Calculated properties

When ordered Ge₁.₅Si₁.₅C in Pmm2 (-2.4% uniaxial strain parallel to [001]) is calculated with WC, the calculated Eg is 0.00 eV. When La₃PbN₂ in I4/mmm (keeping the La₃SnN₂ lattice) is calculated with revTPSS, the density of states within about 0.2 eV of the Fermi energy is 0.581 states/eV per atom.